{"formula": "the gas-phase protolysis BBr3 + CH3C(O)OH → BBr2OC(CH3)(O) + HBr", "xc": "PW6B95-D3(BJ)//ωB97X-D3(BJ)", "remark": "the same calculation in ωB97M-V missed its lab check on activation energies", "activation enthalpy at 298 K relative to the separated reactants on the singlet surface [kJ/mol]": -22.3}